Computed values

## C$_6$H$_{15}$N$_3$OP$_2$ in P$\bar{3}$, trigonal
r²SCAN+rVV10 results
mean electron mass: 2.60 m_e

## C12H22CdCl2N4S2 in P-1
r²SCAN+rVV10 results
mean electron mass: 3.50 m_e

## C$_{13}$H$_{14}$ClN$_5$ in P$\bar{1}$, triclinic
r²SCAN+rVV10 results
mean electron mass: 13.00 m_e

## MnTl$_2$GeCl$_6$ in R$\bar{3}$, rhombohedral
r²SCAN+U+rVV10 results
mean electron mass: 0.67 m_e

## C$_{15}$H$_{22}$O$_2$ in C2, monoclinic
r²SCAN+rVV10 results
mean electron mass: 10.00 m_e

## rubidium zinc plutonium selenide (RbZnPuSe$_3$) in Cmcm, orthorhombic
r²SCAN+rVV10 results
mean electron mass: 4.20 m_e

## RbCoS$_2$O$_8$ in C2/m, monoclinic
r²SCAN+U results
mean electron mass: 6.10 m_e

## NH$_4$NO$_3$ phase II
r²SCAN+rVV10 results
mean electron mass: 2.40 m_e